gaseous InBr3(NCMe), name: (acetonitrile)tribromoindium; ωB97X-D3(BJ); In–Br distance (center to ligand): 2.447 Å; indium–nitrogen distance: 2.296 Å; angle Br-In-Br: 118 degrees; Br-In-N bond angle: 99 degrees
gaseous InBr3(NH3); PBE0-D3(BJ); R(In-Br), central atom-ligand: 2.472 Å; R(In-N), central atom-ligand: 2.295 Å; intrinsic atomic orbital partial charge on the central indium: 0.80 e; QTAIM charge on the central In: 1.50 e